{"compound": "gaseous Hf(NMe2)", "system": "name: (dimethylamido)hafnium", "method": "PBE0-D3(BJ)//ωB97X-D3(BJ)", "remark": "not checked against measurements", "IP_vert [eV]": 6.00, "IP_ad [eV]": 5.90}
{"compound": "gaseous GeH2Et", "system": "name: ethyldihydridogermanium", "method": "r2SCAN-D4//ωB97X-D3(BJ)", "remark": "not checked against measurements", "IP_vert [eV]": 8.07, "IP_ad [eV]": 7.31, "VEA [eV]": 0.75, "electron affinity E(optimized neutral) − E(optimized anion) [eV]": 1.41, "anion vertical detachment energy [eV]": 1.86}